Computed values

Compound	Symmetry	Case	Method	Result	experiment
BrClN	P-1, no. 2	-	rVV10	cell volume per atom 26.5 Å³ per atom	-
wurtzite magnesium selenide	P63mc, no. 186	-4.5% equibiaxial strain in (10-10), other strain components zero	HSE06	calculated minimum direct energy gap 3.935 eV; strain energy per atom 38.72 meV/atom; direction-averaged in-plane stress σ_ip (positive for tension) -5.654 GPa	unstrained MgSe (zinc blende, F-43m): band gap = 4.05 eV (300 K)
Pt6TiW	P-6m2, no. 187	-	PBEsol	N(E) within ~0.2 eV of E_F 0.640 states/eV per atom; Voigt–Reuss–Hill shear modulus 110.1 GPa; Young's modulus E in the Hill approximation 293.0 GPa; C11 477.9 GPa; C12 200.4 GPa; C13 196.3 GPa	-
AlGa2InN3P	Pmm2, no. 25	-	r²SCAN	cell volume per atom 14.2 Å³ per atom	-